compound	symmetry	case	method	remark	result
α-cristobalite SiO2(101) with 4.9 single silanols per nm²	-	O atom (in BrHOSb; bonded to H and Sb; accepting an H bond from O, donating an H bond to O) of the adsorbed product of the step O-SbBr2* + H2O → O-SbBr(OH)* + HBr (earlier: SbBr3 binds at O-H and loses Br as HBr), coverage 0.61 per nm²	r2SCAN+rVV10	the product may have lower forms	d(O–H) 0.98 angstrom; d(O–Sb) 1.94 angstrom; r(H···A) as hydrogen-bond acceptor from O–H 1.83 angstrom; H-to-acceptor separation in the H bond donated to oxygen 1.87 angstrom; Δz above the uppermost heavy atom of the adsorbate-free surface 1.5 angstrom
alpha-Al<sub>2</sub>O<sub>3</sub>	-	Cd-for-Al substitution, charge +1, spin 1, about C3 symmetry, nucleus: Al with 6 O at 1.82 to 1.96 Å, 1.9 Å from the atom with the most spin, mean of 3 alike	PBEsol on HSE06 geometries	the isotropic part lacks core polarization	isotropic component of the aluminum-27 hyperfine interaction -5.25 MHz; ²⁷Al dipolar hyperfine coupling b (A<sub>∥</sub> = a<sub>iso</sub> + 2b) -0.27 MHz
dissociation CH<sub>3</sub>CH<sub>2</sub>I* → CH<sub>2</sub>CH<sub>2</sub>I* + H* on the Mo(110) surface precovered with 1.1 toluene molecules per nm²	-	surface cell area 1.75 nm²	RPBE//rev-vdW-DF2	the path may rise further; only an estimate, as no saddle converged; further bonds break past the saddle; the top lies below the separated reactants or products	activation energy from the adsorbed reactant 0.36 eV
hexagonal La2O3	P-3m1	Si on La's site, charge +1, nearly C3v symmetry, atom: the defect's Si, with 4 O as neighbours	DFT-r2SCAN	-	on-site IFC along the stiffest principal axis (rest of the lattice fixed) 43.2 eV/Å²; on-site force constant along the intermediate principal axis (all other atoms fixed) 42.7 eV/Å²; smallest eigenvalue of the on-site force-constant matrix with all other atoms held fixed 33.9 eV/Å²
hydroxylated rutile SnO2(110), with 4.7 terminal OH and 4.7 bridging OH per nm²	-	ordered monolayer of the aminosilane C14H16F17NSi (O-H* + R-SiMe2(NMe2) → O-SiMe2R* + HNMe2, R = 1H,1H,2H,2H-perfluorodecyl)	r2SCAN+rVV10 on rev-vdW-DF2 geometries	this kind of calculation missed its lab check; sensitive to the slab's thickness	energetically most favourable coverage on a per-molecule basis, of 2.33 and 3.11 2.33 molecules/nm²
amorphous In-Ga mixed oxide with a molar In-to-Ga ratio of 2:1	-	O atom (bonded to 2 In and 1 Ga; 3.60 Å from the defect) at an O vacancy (charge +2; the missing O was bonded to 3 Ga; nearest metals Ga at 2.2 Å, Ga at 2.5 Å, Ga at 2.6 Å, Ga at 2.8 Å and Ga at 3.1 Å)	DFT-r2SCAN	such values missed their lab check; a learned potential made the glass; the structure isn't a minimum in HSE06	¹⁷O quadrupole coupling C_Q (eQV_zz/h) 4.98 MHz; η (EFG) 0.59
otherwise clean GaP(110)	-	reaction PH3(g) + Cl* → PH2* + HCl(g) (exchange with a surface group; the molecule's H atom bonds to the surface group's Cl atom, and the rest of the molecule stays on the surface) at a surface Ga atom, hydrogen attached to an adjacent phosphorus atom, in-plane cell area 1.25 nm²	r2SCAN+rVV10	the saddle may be that of another motion; so low a frequency is only rough	transition-state ν<sub>imag</sub> (lower bound) 41 1/cm
elementary step CH<sub>3</sub>CH<sub>2</sub>I* ⟶ CH<sub>2</sub>CH<sub>2</sub>I* + H* on a Ru(0001) surface precovered with trimethylenemethane, C(CH2)3, at 2.9 nm⁻²	-	1.02 nm² cell, tmm: trimethylenemethane	harmonic transition-state theory on optB88-vdW//rev-vdW-DF2	the same calculation in rev-vdW-DF2 missed its lab check on clean surfaces' barriers; an adsorbed state may be short-lived; further bonds break past the saddle	log10 of the reverse reaction rate per site in s⁻¹ at unit coverages and 300 °C 10.3
SiH3SiH2SiH2 adsorbed on Ni/Si-terminated NiSi(010) (axes b < a < c)	-	-	rev-vdW-DF2	this method missed its lab check; an adsorbate has partly split	ΔE<sub>form</sub> (ref. SiH<sub>4</sub>(g) and H<sub>2</sub>(g)) -2.07 eV
bare tetragonal SrTiO3(001), SrO-ended	-	ordered monolayer of the phosphonic acid C8H19O3P (R-PO(OH)2 → RPO3H* + H*, R = octyl, H* on a surface anion), 1-molecule cell, 3.3 molecules/nm²	rev-vdW-DF2	not checked against measurements	monolayer formation energy per molecule from the uncoated substrate and the vapor (negative values favorable) -3.45 eV; monolayer formation energy per unit area from the uncoated surface and the gas (negative if favourable) -11.4 eV/nm²
the aqueous cleavage of the Ge-Ge bond of Ge(GeH3)(OH)F-GeH3 (a cluster model of germanium) by HF2⁻	-	3 further explicit waters, etchant at 1 mol/L, associative path	ωB97M-V/SMD//B3LYP-D4	this method missed its lab check; no saddle was found, so a constrained structure stands in for it	electronic energy of the second transition state (Ge–Ge bond breaking) with respect to the isolated reactants 58.2 kJ mol⁻¹
CoSi2	Fm-3m	fluorite-type structure, in shear on (111) along [1-10], other stresses relaxed	DFT-r2SCAN	past the first instability in r2SCAN	lowest vibrational frequency of a small supercell strained 14% in shear (rigid translations removed, imaginary shown as negative) -2.59 THz; lowest vibrational frequency of a small supercell strained 21% in shear (rigid translations removed, imaginary shown as negative) -4.64 THz; lowest vibrational frequency of a small supercell strained 35% in shear (rigid translations removed, imaginary shown as negative) -5.34 THz
HfZrO4	Pc	Ga on Hf's site next to Y on Hf's site, polar orthorhombic phase, Hf and Zr in alternate (001) planes, charge -1, spin 1/2, about C1 symmetry, nucleus: Y with 7 O at 2.15 to 2.52 Å, part of the defect, 2.52 Å from the atom with the most spin	DD-PBE0 on HSE06 geometries	a lower, rearranged state exists	spin density integrated over the atom's Voronoi cell 0.002 electrons
amorphous In-Zn mixed oxide with a molar In-to-Zn ratio of 1:3	-	O atom (bonded to 2 In and 2 Zn; 3.38 Å from the defect) at an O vacancy (charge +2; the missing O was bonded to 3 In and 1 Zn; nearest metals In at 2.0 Å, Zn at 2.3 Å, In at 2.4 Å, In at 2.7 Å and In at 3.5 Å)	DFT-r2SCAN	such values missed their lab check; a learned potential made the glass; includes a lasting rearrangement of the glass	¹⁷O quadrupole coupling C_Q (eQV_zz/h) 3.18 MHz; η (EFG) 0.12
the reaction cyclo[C(CHCH)CHCHCHCH]* → cyclo[C(CHC)CHCHCHCH]* + H* on Al-terminated Ni2Al3(10-11)	-	-	rev-vdW-DF2	this method missed its lab check	activation energy from the adsorbed reactant 0.92 eV
6-atom rhenium cluster on an unsupported MoS<sub>2</sub> monolayer with one out of 16 upper-layer S atoms missing	-	lowest total energy among the structures sampled, no cluster-surface reaction	DFT-PBEsol	the same calculation in r2SCAN+rVV10 missed its lab check; each separated part has a vacancy of its own	binding energy per atom relative to isolated adatoms (positive = bound) 1.14 eV